According to PBEsol, AuAsTe4 in C2/m has a volume of 26.3 Å³/atom.

At the r²SCAN level, Pa3In4 in P4/mbm shows an energy of formation of -0.06 eV/atom.

At the HSE06 level, Cu2IBr in Pnma shows a calculated least direct gap of 2.72 eV.

At the PBEsol level, Sc2AlSi3 in Amm2 shows an energy of formation of -0.59 eV/atom.